First-principles data

| compound | symmetry | case | observed | functional | remark | theoretical widest gap in the density of states around EF [eV] | theoretical gap between the highest occupied and lowest unoccupied levels [eV] |
|---|---|---|---|---|---|---|---|
| Ge3Si7 | R3m | neutral Si-on-Ge antisite (site 3 of 3), 30-atom cell | Si0.70Ge0.30 (alloy, amorphous): optical gap 1.5 eV (film, hydrogenated amorphous alloy) | DFT (PBEsol) | - | 0.469 | 0.469 |
| BiSbSeTe₂ | - | substitutional zinc impurity at the antimony site in a sheet, with 25% zinc | - | DFT (PBEsol) | doubtful: the moment doesn't fit the electron count, so bands are partly filled on this k-mesh | 0.718 | 0.000 |